DFT results

- ordered ZnSe0.5S0.5 [P-4m2]: r2SCAN density 4.75 g/cm³, energy above competing phases 10 meV/atom
- Cs2MnS2 [Ibam]: r2SCAN density 3.88 g/cm³, energy above competing phases -41 meV/atom, cohesive energy 3.44 eV/atom
- LaNi2P2 [I4/mmm]: r2SCAN density 6.60 g/cm³, energy above competing phases 14 meV/atom, cohesive energy 5.06 eV/atom, states at Fermi level 0.61 per eV per atom
- GdFe4B [P6/mmm]: r2SCAN density 8.18 g/cm³, energy above competing phases -7 meV/atom, cohesive energy 4.97 eV/atom, states at Fermi level 0.39 per eV per atom